First-principles data

| compound | space group | method | result |
|---|---|---|---|
| PbThO4 | P21/c, no. 14 | r2SCAN+rVV10 | shear modulus of elasticity 60 GPa; Young's modulus 159 GPa |
| KCoGa6 | P4/mmm, no. 123 | r2SCAN+rVV10 | mass density 5.75 g/cm3; decomposition energy ΔEd (compound minus competing phases) 100 meV/atom; atomization energy per atom 3.14 eV/atom; electronic DOS g(EF) 0.30 per eV per atom |